1. Ga6 N5 P1 (space group No. 8): PBE lattice constant a 12.34 Å, lattice constant b 3.331 Å, lattice constant c 7.940 Å, density 5.491 g/cm³, mean distance to the nearest neighbour 2.005 Å, β of the conventional cell 105.7 °
2. Al5 Cu1 Nb1 Ti1 (space group No. 123): PET-MAD-S 1.6 (machine-learned potential) formation energy -0.32 eV/atom